amorphous InGaZnO₄ with a low mass density of 5.53 g cm⁻³, O atom (bonded to 1 Ga and 3 Zn; 2.82 Å from the defect) at interstitial H (charge +1; as a hydroxyl; nearest metals Ga at 2.4 Å, Ga at 2.6 Å, Zn at 2.6 Å, Zn at 2.9 Å and Ga at 3.0 Å) | HSE06 on r²SCAN geometries (remark: such values missed their lab check; a learned potential made the glass) | ¹⁷O quadrupole coupling constant (C_Q): -2.90 MHz